HSE06 + spin-orbit coupling gives holes in Ba2SeO5 (I4mm) (remark: The holes are so heavy that they may hop rather than move in bands, which the calculation assumes) a 600 K Seebeck coefficient when doped to 1e+18 carriers per cubic centimeter of 806 uV/K, a 600 K Seebeck coefficient when doped to 1e+19 carriers per cubic centimeter of 607 uV/K, a 600 K Seebeck coefficient when doped to 1e+20 carriers per cubic centimeter of 409 uV/K and a 600 K Seebeck coefficient when doped to 1e+21 carriers per cubic centimeter of 213 uV/K.